Formula & Symmetry & System & Functional & Remark & Result \\
\hline
alpha-GeTe & R3m & Cr on Ge's site & r2SCAN+rVV10 with HSE06 band edges & - & trap level E_t − E_v (0/+) 0.09 eV; trap depth E_c − E_t (0/+) 0.64 eV; trap level E_t − E_v (−/0) 0.44 eV; trap depth E_c − E_t (−/0) 0.28 eV \\
ordered Cd₀.₁₂₅Zn₀.₈₇₅Se & F4̄3m, cubic & substitutional lithium impurity at the cadmium site & DD-RSH-CAM & further charges may be stable & trap level E_t − E_v (−/+) 0.21 eV; trap depth E_c − E_t (−/+) 2.61 eV \\
baddeleyite (ZrO₂) & - & zinc interstitial defect & DD-RSH-CAM & further charges may be stable & trap level E_t − E_v (0/2+) 4.93 eV; trap depth E_c − E_t (0/2+) 1.34 eV \\
YCuOSe & P4/nmm, tetragonal & substitutional nitrogen impurity at the oxygen site & r2SCAN with HSE06 band edges & - & trap level E_t − E_v (−/0) 0.04 eV; trap depth E_c − E_t (−/0) 2.39 eV \\